According to r²SCAN, NaNbO2F2 in P21/c has an elastic constant C46 of -4.5 GPa.
According to r²SCAN+rVV10, Cs₅TlCl₆ in No. 12 has a Bader volume averaged over Cs sites of 39.5 Å3, a Bader volume averaged over Tl sites of 34.9 Å3 and a Bader volume averaged over Cl sites of 38.3 Å3.
At the r²SCAN level, Rh₂CrGe in No. 139 (remark: metallic, and in good metals electrons carry most of the heat) shows a B/G of 2.18, a P-wave velocity VP of 5.83 km/s, a shear-wave speed cs of 3.11 km/s, a Debye sound velocity vD of 3.47 km/s, a θ_Debye of 433 K and a κ_min of 1.2 W/m·K.
At the r²SCAN level, Sc₂GaSn₃ in No. 141 shows a shortest Ga–Sn bond length of 2.94 Å and a shortest Sc–Sn bond length of 2.97 Å.
According to r²SCAN, Ba₂Al₃Si in No. 25 has an abs. cross section per particle volume (small sphere in water, 400–700 nm) of 12 μm²/μm³ and an abs. cross section per particle volume (small sphere in water, 700–1350 nm) of 5.7 μm²/μm³.
According to r²SCAN, BaCu₂In in No. 166 has a number of 5p electrons per indium atom in filled states of 3.2 and an In 5p-band center vs. EF (occupied states) of -2.18 eV.
According to r²SCAN, Rh₂Pt₈Zn in No. 12 has an elastic constant C44 of 103 GPa, an elastic constant C55 of 64.6 GPa, an elastic constant C66 of 107 GPa, an elastic constant C15 of -9.9 GPa, an elastic constant C25 of 1.1 GPa and an elastic constant C35 of 7.5 GPa.
At the r²SCAN level, La2Rh6B in Fm-3m shows a shortest Rh–B bond length of 2.14 Å and a shortest La–Rh bond length of 2.95 Å.
According to r²SCAN, Ag5Au6Ga in Cmmm has a ħω_p of 6.87 eV, a √⟨v_F²⟩ of 10.5 ×10⁵ m/s, a ρλ of 11.5 ×10⁻¹⁶ Ω m², a lowest plasma frequency ωp of 6.71 eV, an ωp,max of 7.06 eV and a ρ0λ along the best axis of 10.7 ×10⁻¹⁶ Ω m².
According to r²SCAN, LaNiPN in No. 129 has an unscreened free-carrier plasma energy ħω_p of 3.53 eV, a minimum unscreened plasma energy over polarizations of 2.52 eV, a first (lowest) plasmon energy of 15.28 eV, a solar absorptance of an opaque sample of 61 %, a luminous transmittance T_lum for a 10 nm thin film of 52 % and a hyperbolic window width of 0.20 eV.
At the r²SCAN+rVV10 level, PuCl₄F in No. 87 shows a volume of 27 Å3/atom.
According to HSE, TiV₃N₄ in No. 221 has a theoretical band gap Eg of 0.0 eV.